We ran DFT-HSE06 on a (111) slab of YbPb<sub>3</sub> in Pm-3m (8.3 Å film) (remark: doubtful: it includes the strain energy of another functional's geometry) and found that its E<sub>surf</sub> is 0.5 J/m2. We ran DFT-r2SCAN on a (110) slab of Ti<sub>2</sub>Ga<sub>3</sub> in P4/m (4.4 Å film) and found that its E<sub>surf</sub> is 2.1 J/m2. When a (11-20) slab of PdAu<sub>2</sub> in R-3m (5.7 Å film) is calculated with DFT (LDA) (remark: doubtful: it includes the strain energy of another functional's geometry), the E<sub>surf</sub> is 1.9 J/m2. We ran DFT-r2SCAN on a (100) slab of Ga<sub>5</sub>As<sub>3</sub>Sb<sub>2</sub> in I-4m2 (6.2 Å film) and found that its E<sub>surf</sub> is 0.7 J/m2. We ran MEAM (force field) on the (110) surface of MnFe3Ni in I4mm (9.8 Å film) and found that its E<sub>surf</sub> is 2.0 J/m2. When a (100) slab of Li<sub>5</sub>CuO<sub>4</sub> in C2/m (4.5 Å film) is calculated with SevenNet-0 (machine-learned potential), the E<sub>surf</sub> is 1.3 J/m2. When a (11-20) slab of ZrNb<sub>2</sub>WN<sub>4</sub> in P3m1 (7.4 Å film) is calculated with DFT-HSE06 (remark: doubtful: it includes the strain energy of another functional's geometry), the E<sub>surf</sub> is 2.3 J/m2. When the (11-20) surface of MgB in R-3m (7.8 Å film) is calculated with DFT-PBEsol, the E<sub>surf</sub> is 1.7 J/m2. When a (101) slab of Hf<sub>5</sub>N<sub>4</sub> in I4/m (11.5 Å film) is calculated with DFT-PBEsol, the E<sub>surf</sub> is 2.5 J/m2. We ran PET-MAD-S 1.6 (machine-learned potential) on a (110) slab of Hg<sub>2</sub>STe in I-42d (6.6 Å film) and found that its E<sub>surf</sub> is 0.2 J/m2. We ran PET-MAD-S 1.6 (machine-learned potential) on the (101) surface of RuRh2Ga3 in P4/mmm (8.5 Å film) and found that its E<sub>surf</sub> is 2.2 J/m2. We ran DFT-HSE06 on a (110) slab of IrPtNi<sub>3</sub>Al<sub>5</sub> in P4mm (4.1 Å film) (remark: doubtful: it includes the strain energy of another functional's geometry) and found that its E<sub>surf</sub> is 1.8 J/m2. When the (101) surface of Hf2AgZn2 in P4/mbm (10.2 Å film) is calculated with DFT-PBEsol, the E<sub>surf</sub> is 2.0 J/m2. When a (001) slab of rocksalt SrPo (13.5 Å film) is calculated with r2SCAN+SOC, the E<sub>surf</sub> is 0.3 J/m2. We ran PET-OMAD-S (machine-learned potential) on a (001) slab of Au<sub>2</sub>Cu<sub>13</sub> in P-1 (11.0 Å film) and found that its E<sub>surf</sub> is 1.7 J/m2. We ran SG4 on a (100) slab of Sc<sub>2</sub>MoGa<sub>5</sub> in I4mm (15.3 Å film) (remark: doubtful: it includes the strain energy of another functional's geometry) and found that its E<sub>surf</sub> is 1.5 J/m2. We ran DFT-PBEsol on a (001) slab of MgPd<sub>2</sub> in Pnma (16.2 Å film) and found that its E<sub>surf</sub> is 1.6 J/m2. When the (11-20) surface of InGa4Bi in P6/mmm (4.7 Å film) is calculated with DFT-HSE06 (remark: doubtful: it includes the strain energy of another functional's geometry), the E<sub>surf</sub> is 0.4 J/m2. We ran DFT-r2SCAN on a (100) slab of LuPd<sub>2</sub>Si in Pnma (7.1 Å film) and found that its E<sub>surf</sub> is 1.8 J/m2. We ran rev-vdW-DF2 on a (110) slab of SrIn<sub>2</sub>I<sub>4</sub> in C2/m (13.3 Å film) (remark: doubtful: it includes the strain energy of another functional's geometry) and found that its E<sub>surf</sub> is 0.2 J/m2. When a (10-10) slab of NiCuSb<sub>2</sub> in P-3m1 (7.0 Å film) is calculated with DFT-PBEsol, the E<sub>surf</sub> is 0.9 J/m2. We ran DFT-HSE06 on a (110) slab of Ti<sub>3</sub>WNi<sub>2</sub> in P4/mmm (4.4 Å film) (remark: doubtful: it includes the strain energy of another functional's geometry) and found that its E<sub>surf</sub> is 2.2 J/m2. When the (001) surface of Ti2NbPd8 in C2/m (18.0 Å film) is calculated with DFT-HSE06 (remark: doubtful: it includes the strain energy of another functional's geometry), the E<sub>surf</sub> is 1.8 J/m2. When a (010) slab of Pt<sub>2</sub>AuZn<sub>6</sub> in C2/m (7.6 Å film) is calculated with PET-MAD-S 1.6 (machine-learned potential), the E<sub>surf</sub> is 1.3 J/m2. We ran DFT-PBEsol on a (110) slab of Au<sub>3</sub>Cu in Pmmm (6.1 Å film) and found that its E<sub>surf</sub> is 1.3 J/m2. We ran DFT (LDA) on a (100) slab of SrTiIr in P4/nmm (8.6 Å film) (remark: doubtful: it includes the strain energy of another functional's geometry) and found that its E<sub>surf</sub> is 1.5 J/m2. When the (100) surface of MgPtGa3 in I4mm (7.6 Å film) is calculated with vdW-DF-cx (remark: doubtful: it includes the strain energy of another functional's geometry), the E<sub>surf</sub> is 1.1 J/m2. We ran DFT-PBEsol on a (001) slab of Mo<sub>3</sub>Zn<sub>2</sub>N in P4<sub>1</sub>32 (8.4 Å film) and found that its E<sub>surf</sub> is 2.7 J/m2. We ran DFT-PBEsol on a (11-20) slab of CaHgO<sub>2</sub> in P6<sub>3</sub>/mmc (7.1 Å film) and found that its E<sub>surf</sub> is 0.6 J/m2. We ran MACE-MPA-0 (machine-learned potential) on a (10-10) slab of PdAuIn<sub>2</sub> in P-3m1 (14.5 Å film) and found that its E<sub>surf</sub> is 0.6 J/m2. We ran DFT-PBEsol on a (100) slab of Ti<sub>2</sub>NiZn<sub>5</sub> in I4/mmm (7.7 Å film) and found that its E<sub>surf</sub> is 1.7 J/m2. We ran DFT-PBEsol on a (010) slab of Zr<sub>2</sub>Ta<sub>2</sub>MoC<sub>5</sub> in Imm2 (9.0 Å film) and found that its E<sub>surf</sub> is 1.6 J/m2.